193Ir Mössbauer spectroscopy of C15 Ir2Zr was studied in r2SCAN, where its Ir Mössbauer ΔEQ equals -3.30 mm/s, its Vzz(Ir) equals -21.4 ×10²¹ V/m² and its EFG asymmetry parameter η at the Ir site equals 0.00.

197Au Mössbauer spectroscopy of AuFeV (#107) was studied in r2SCAN, where its Au Mössbauer ΔEQ equals -1.89 mm/s, its Vzz(Au) equals -17.8 ×10²¹ V/m² and its EFG asymmetry parameter η at the Au site equals 0.00.

193Ir Mössbauer spectroscopy of IrRh2Mg (#44) was studied in r2SCAN, where its Ir Mössbauer ΔEQ equals 0.53 mm/s, its Vzz(Ir) equals 3.20 ×10²¹ V/m² and its EFG asymmetry parameter η at the Ir site equals 0.68.

The 197Au Mössbauer spectrum of AuIrI4 (C2/c) was studied in r²SCAN+rVV10, where its Au Mössbauer ΔEQ equals -4.18 mm/s, its Vzz(Au) equals -39.4 ×10²¹ V/m² and its EFG asymmetry parameter η at the Au site equals 0.04.

Within r2SCAN, 197Au Mössbauer spectroscopy of GaAu2Cu6 (#12) is found to have an Au Mössbauer ΔEQ of -1.65 mm/s, a Vzz(Au) of -15.0 ×10²¹ V/m² and an EFG asymmetry parameter η at the Au site of 0.48.

Within r2SCAN, 197Au Mössbauer spectroscopy of ZnAu2Cu9 (#123) is found to have an Au Mössbauer ΔEQ of -0.02 mm/s, a Vzz(Au) of -0.148 ×10²¹ V/m² and an EFG asymmetry parameter η at the Au site of 0.00.

193Ir Mössbauer spectroscopy of In3Cu2IrMg3 (#189) was studied in r2SCAN, where its Ir Mössbauer ΔEQ equals 0.05 mm/s.

197Au Mössbauer spectroscopy of Au2NaF7 (#15) was studied in r2SCAN, where its Au Mössbauer ΔEQ equals -2.52 mm/s, its Vzz(Au) equals -22.3 ×10²¹ V/m² and its EFG asymmetry parameter η at the Au site equals 0.64.